Calculated properties

- underdense amorphous InGaZnO$_4$ of density 4.75 g/cm³, O atom (neighbours Ga at 1.80 Å (which has 4 O), Zn at 1.95 Å (4 O), In at 2.13 Å (5 O)), defect-free, quenched sample 7, 1 eV broadening, energy scale calibrated to ZnO's measured peak: r2SCAN with a full core hole (remark: not checked against measurements; a learned potential made the glass) peak cross-section of the O K-edge absorption (1st of 2 peaks) 1.01 Mb, peak cross-section of the O K-edge absorption (2nd of 2 peaks) 0.48 Mb
- amorphous gallium zinc oxide with an atomic Ga:Zn ratio of 2:1, O atom (neighbours Ga at 1.82 Å (which has 4 O), Ga at 1.83 Å (4 O), Zn at 2.02 Å (4 O); 2.28 Å from the defect) at an O vacancy (charge +2; the missing O was bonded to 3 Ga; nearest metals Ga at 2.3 Å, Ga at 2.4 Å, Ga at 2.7 Å, Zn at 2.9 Å and Ga at 3.1 Å), 1 eV broadening, energy scale calibrated to ZnO's measured peak: r2SCAN with half a core hole (remark: not checked against measurements; a learned potential made the glass; includes a lasting rearrangement of the glass) peak cross-section of the O K-edge absorption (1st of 2 peaks) 1.31 Mb, peak cross-section of the O K-edge absorption (2nd of 2 peaks) 0.48 Mb
- amorphous indium zinc oxide with an atomic In:Zn ratio of 2:1, O atom (neighbours In at 2.08 Å (which has 5 O), In at 2.08 Å (5 O), In at 2.18 Å (6 O)), defect-free, quenched sample 4, 1 eV broadening, energy scale calibrated to ZnO's measured peak: LAK with a full core hole on r2SCAN geometries (remark: not checked against measurements; a learned potential made the glass) peak cross-section of the O K-edge absorption (1st of 3 peaks) 0.84 Mb, peak cross-section of the O K-edge absorption (2nd of 3 peaks) 0.78 Mb, peak cross-section of the O K-edge absorption (3rd of 3 peaks) 0.41 Mb
- amorphous gallium zinc oxide with an atomic Ga:Zn ratio of 1:1, O atom (neighbours Ga at 1.79 Å (which has 4 O), Zn at 1.94 Å (5 O), Zn at 1.95 Å (4 O)), defect-free, quenched sample 2, 1 eV broadening, energy scale calibrated to ZnO's measured peak: r2SCAN with half a core hole (remark: not checked against measurements; a learned potential made the glass) peak cross-section of the O K-edge absorption (1st of 3 peaks) 1.12 Mb, peak cross-section of the O K-edge absorption (2nd of 3 peaks) 1.09 Mb, peak cross-section of the O K-edge absorption (3rd of 3 peaks) 0.49 Mb
- amorphous In-Ga oxide (In:Ga = 1:5), O atom (neighbours Ga at 1.81 Å (which has 5 O), Ga at 1.84 Å (4 O), Ga at 2.31 Å (6 O)), defect-free, quenched sample 2, 1 eV broadening, energy scale calibrated to ZnO's measured peak: r2SCAN with half a core hole (remark: not checked against measurements; a learned potential made the glass) peak cross-section of the O K-edge absorption (the only peak) 1.17 Mb
- amorphous phase of In-Ga-Zn-O with 4:1:1 cation stoichiometry, O atom (neighbours Ga at 1.86 Å (which has 5 O), Ga at 1.89 Å (5 O), In at 2.23 Å (6 O), In at 2.29 Å (6 O)), defect-free, quenched sample 1, 1 eV broadening, energy scale calibrated to ZnO's measured peak: LAK with a full core hole on r2SCAN geometries (remark: not checked against measurements; a learned potential made the glass) peak cross-section of the O K-edge absorption (1st of 2 peaks) 1.03 Mb, peak cross-section of the O K-edge absorption (2nd of 2 peaks) 1.00 Mb